- praseodymium iron cobalt silicide (Pr2Fe3Co6Si9) (#65): r2SCAN (remark: 4f moments left out; the magnetic order is undecided) largest atom-resolved magnetic moment 2.94 Bohr magnetons, magnetic polarization J 0.38 T, abs((N_↑ − N_↓)/(N_↑ + N_↓)) at E_F 56 %, E(lowest non-FM order) − E(FM) 1 meV per magnetic atom
- rubidium palladium chromium fluoride (RbPdCrF6) (#216): r2SCAN largest atom-resolved magnetic moment 2.47 Bohr magnetons, magnetic polarization J 0.43 T, E(lowest non-FM order) − E(FM) 22 meV per magnetic atom
- Mn-Co-Ni compound Mn2CoNi (#123): PBE largest atom-resolved magnetic moment 3.22 Bohr magnetons, magnetic polarization J 2.13 T, abs((N_↑ − N_↓)/(N_↑ + N_↓)) at E_F 52 %, E(lowest non-FM order) − E(FM) 81 meV per magnetic atom
- ZnVSiO4 (Imma): r2SCAN largest atom-resolved magnetic moment 2.09 Bohr magnetons, magnetic polarization J 0.00 T, E(lowest non-FM order) − E(FM) -277 meV per magnetic atom